DFT results

Formula  Case  Theory  Remark  log₁₀(r(TiN(100))/r(SiO2)), T = 250 °C  log₁₀(r(TiN(100))/r(SiO2)), T = 400 °C  log₁₀(r(TiN(100))/r(SiO2)), T = 550 °C
bare TiN(100) versus amorphous SiO2 with 4.1 OH per nm²  initial uptake of WCl5 after the inhibitor aniline (100 Pa; a layer with a one-molecule gap in each cell wherever it stays), precursor at 10 Pa  transition-state theory on rev-vdW-DF2//r2SCAN+rVV10 (no better than guessing on published processes)  this method missed its lab check on sticking probabilities; first steps on ideal surfaces, not a film's selectivity; one patch of a glass that a learned potential made; the slab has a lower form; this approach missed its lab check on selectivity; uptake on TiN(100) is rough  1.3  2.0  2.3